* AlN (P63mc), ordered alloy with Sb on 1 of 8 N sites, wurtzite structure, neutral Al8N7Sb cell of symmetry P3m1, in shear on (10-10) along [-12-10], other stresses relaxed: PBEsol (remark: not checked against measurements; earlier instabilities weren't tested) theoretical strength in shear τth (first local maximum of the Cauchy stress) 9.17 GPa, engineering shear strain at peak shear stress 21.9 %, relative change in ideal shear strength τ_max vs. the pure host -45.4 %